Calculated properties

r2SCAN gives orthorhombic NaCrTiO4 (Pnma, No. 62) an energy above the lowest-energy combination of other phases of -7 meV/atom. r²SCAN+rVV10 predicts that trigonal Sc2Ta2W3Re2 (P-3m1, No. 164) has a K0 of 206 GPa. r2SCAN predicts that hexagonal ThGe (P6_3/mmc, No. 194) has a D_calc of 8.99 g cm⁻³, an energy above the lowest-energy combination of other phases of 36 meV/atom, an atomization energy per atom of 5.78 eV/atom and a D(EF) of 0.23 per eV per atom. In the lab, ThGe (Fm-3m) shows a density of 9.17 g/cm³ (theoretical). r²SCAN+rVV10 gives triclinic InVO2F4 (P-1, No. 2) a net magnetization of 0.0 μB per atom.